First-principles data

Crystal; Symmetry; System; Functional; Remark; Result; lab value
TiCrB₄; P6/mmm, No. 191; lattice fixed to that of MnCrB₄; HSEsol; -; density of states N(E) averaged over approximately E_F ± 0.4 eV 0.248 states/eV per atom; -
MgBi₂Te₄; R3̄m, No. 166; -; optB88-vdW; -; formation energy per atom -0.44 eV per atom; -
Sr₂PdI; P2₁/m, No. 11; -; r²SCAN; doubtful: it includes the strain energy of another functional's geometry; formation energy per atom -1.12 eV per atom; -
MnPd; P4/mmm, No. 123; P = 3 GPa; WC; not the ground state; "Fermi-surface average of v_F 5.980 10⁵ m/s; spin polarization around the Fermi energy -36.54 %; maximum spin magnetic moment on a single atom 3.862 μ_B"; MnPd (CuAuI type, P4/mmm) at ambient pressure: ordered moment = 4.4 μB (for Mn, 298 K, neutron diffraction)
Sc₃Fe₂Mn₆Ni; R3̄m, No. 166; -; GGA-PBEsol; -; magnetic moment 0.40 μ_B/atom; -
IrCu6; C2/m; -; GGA-PBEsol; -; "mass density 11.50 g/cm3; mean nearest-neighbor separation 2.514 Å; cell length a 8.504 Å; unit-cell parameter b 2.558 Å; lattice parameter c 7.644 Å; interaxial angle β in the conventional cell 95.11 deg"; -
Y₄BSeS₂; Imma, No. 74; ordering with Imma symmetry, 46% of pairs unlike; HSE; -; calculated E_g 0.00 eV; -
Rb2UF6; P-62m; -; r²SCAN; -; "G_VRH 21.89 GPa; Young's modulus (Voigt–Reuss–Hill average) 57.30 GPa; single-crystal elastic constant C11 75.80 GPa; single-crystal elastic constant C12 38.32 GPa; single-crystal elastic constant C13 24.39 GPa; single-crystal elastic constant C33 129.0 GPa"; -
MgZn₃Se₄; Pm, No. 6; -; HSE; -; V/N 24.0 A^3/atom; -
BaAl₂TiO₆; R32, No. 155; -; MACE-MPA-0 (machine-learned potential); without LO-TO splitting; highest optical phonon frequency at Γ 769 cm^-1; -
Ga₇P₂Bi₂Sb₃; R3m, No. 160; -; r²SCAN; -; formation energy per atom -0.17 eV per atom; -
SrCaMg₄Cu₄; P1̄, No. 2; -; PET-OMat-S (machine-learned potential); -; lowest zone-center optical phonon frequency (negative if imaginary) 60.49 cm^-1; -